Simulation summary

Formula	Symmetry	System	Functional	Remark	Result	observed
GaAl2In3S2Se4	Cm	-	PBEsol+D3(BJ)	doubtful: it includes the strain energy of another functional's geometry	formation energy -0.55 eV per atom	-
LiPS3	C2/m	(110) surface, 22.5 Å film	PBE0@PBE	-	ionization potential 7.49 eV	-
Zn3Mg2S5	R3m	bromine replacing sulfur (Br_S) (site 5 of 5), 20% Br	DFT (r2SCAN)	-	calculated widest gap near the Fermi level 1.630 eV; calculated gap between filled and empty levels 0.000 eV	-
Ti2CN	R-3m	neutral carbon vacancy (V_C), 28-atom cell	DFT-LDA	-	mean outward shift of the defect site's first shell of neighbours 0.102 Å; largest shift of a host atom 0.105 Å	-
chalcopyrite BeGeAs2	-	-	DFT (PBE)	-	formation energy -0.17 eV per atom	-
ZnMgO2	Cm	neutral copper interstitial defect (Cu_i), 32-atom cell	DFT (PBE)	-	calculated widest gap near the Fermi level 1.249 eV; calculated gap between filled and empty levels 0.000 eV	Mg0.5Zn0.5O (alloy): band gap 4.5 eV (film, metastable solid solution)
AlNi	Cmmm	palladium replacing nickel (Pd_Ni), under -2% of biaxial strain in the (110) plane, 12.5% Pd	DFT (PBE)	-	lattice constant a 4.010 Å; lattice constant b 4.208 Å; lattice constant c 2.836 Å; mean distance from the doped site to its 8 nearest neighbours 2.557 Å; change in volume per atom 1.706 %	-
CoTe2	Pnnm	(0 1 0) surface, 15.5 Å film	DFT (PBE)	-	work function 4.66 eV	-